DFT results

hexagonal InGaO<sub>3</sub>, Re<sub>Ga</sub> defect, 25% Re doping by DFT (r2SCAN) → unit-cell edge length a 3.349 Å, lattice constant c 12.19 Å, doped-site bond distance d<sub>avg</sub>, averaged over the 5 nearest neighbours 2.002 Å, change in cell volume per atom 2.247 %
KMnVF6 in P312, (11-20) surface, 5.5 Å film by DFT (PBEsol) → net magnetic moment μ 0.8 Bohr magnetons per atom
Ba2 Bi2 S5 in C2/m by DFT (PBEsol) → elastic Debye temperature θ<sub>D</sub> 205.1 K
H6 K1 Ru1 Y1 in F-43m by GW (G₀W₀@r²SCAN) → calculated width of the largest electronic gap close to E<sub>F</sub> 3.631 eV, calculated gap between the highest occupied and lowest unoccupied levels 3.631 eV
Bi1 In1 S2 Te1 in Pm by rVV10 → heat of formation -0.4 eV/atom
As1 Rh1 Zr1 in F-43m, neutral Rh<sub>i</sub> defect, 24-atom host supercell by AM05 → M<sub>tot</sub> per cell 1 μ_B, maximum local spin moment 0.451 μ_B
Hf2ZrS4Se2 in C2 by rVV10 (remark: without LO-TO splitting) → ω<sub>max</sub>(Γ) 303 cm^-1
Ca2 Cu1 S3 in C2/m by DFT (PBEsol) → cell volume per atom 20 Å³/atom
2H-tungsten(IV) selenide in P6<sub>3</sub>/mmc, Cr<sub>W</sub> defect, 1-in-8 replacement by SevenNet-0 (machine-learned potential) (remark: doubtful: it includes the strain energy of another functional's geometry) → substitutional energy 0.7 eV
Ru3Ir2 in P-6m2, Mn substituting for Ir (site 2 of 2), 25% Mn by DFT (PBEsol) → D(E) averaged from about 0.4 eV below to about 0.4 eV above E<sub>F</sub> 0.893 states/eV per atom
P1 S3 Zn1 in R-3, nanosheet, 2 monolayers by HSE06+D3 → calculated minimum direct band gap 3.747 eV
Ag5 Pt4 in I4/mmm, Cu<sub>Pt</sub> defect, 1-in-12 replacement by hybrid DFT (HSE06) (remark: doubtful) → substitutional energy -0.3 eV
Cr1 Cu6 O8 in Fm-3m by DFT (PBEsol) → D(E) averaged from about 0.4 eV below to about 0.4 eV above E<sub>F</sub> 0.384 states/eV per atom, spin polarisation near the Fermi level -2.47 %, maximum local spin moment 2.133 μ_B
Ag2 Al1 B1 O4 in I-4, (100)-oriented surface, 9.6-Å-thick slab by DFT (PBEsol) → specific surface energy 1.4 J/m²
Cu3N in Pm-3m, Mo substituting for Cu, 1 in 24 by r²SCAN+rVV10 → substitutional energy 2.2 eV
Ge1 Pt2 Sr1 Zn1 in I-4m2, (100)-oriented surface, 10.8-Å-thick slab by DFT (PBEsol) → D(E) averaged from about 0.2 eV below to about 0.2 eV above E<sub>F</sub> 0.481 states/eV per atom
Mo1 Pd3 in R-3m, (11-20)-oriented surface, 11.0-Å-thick slab by mTASK → electron work function 3.8 eV
Fe1 Si1 Y1 in P4/nmm, (100)-oriented surface, 12.0-Å-thick slab by AM05 → electron work function 3.1 eV
orthorhombic chromium monoboride by HISS → calculated band-gap energy 0.0 eV; vs experimental value: band gap 0 eV (orthorhombic, Bf type, metallic, no gap)
Pb8 S8 Se1 Sn2 Te1 in Amm2 by revTPSS → calculated band-gap energy 0.5 eV
ZnGa2O4 in I41/amd, Cr substituting for Zn, 1 in 4 by hybrid DFT (HSE06) (remark: doubtful: the cell's symmetry or starting geometry may have kept it from a lower structure) → calculated width of the largest electronic gap close to E<sub>F</sub> 1.570 eV, calculated gap between the highest occupied and lowest unoccupied levels 1.570 eV
Hf1 Y1 Zn2 in P4/mmm, Li<sub>Zn</sub> defect, 1-in-16 replacement by r²SCAN+rVV10 → D(E) averaged from about 0.4 eV below to about 0.4 eV above E<sub>F</sub> 0.662 states/eV per atom
ordered Hf<sub>0.5</sub>Ti<sub>0.5</sub>Se<sub>2</sub> in Imma, neutral Ti<sub>Hf</sub> defect, 24-atom host supercell by DFT (r2SCAN) → mean radial shift ⟨Δr⟩ of the defect's first neighbours (negative if inward) -0.079 Å, maximum host-atom displacement Δr<sub>max</sub> 0.090 Å
kermesite (antimony oxysulfide) by SevenNet-0+D3(BJ) (machine-learned potential) (remark: doubtful) → heat of formation -0.7 eV/atom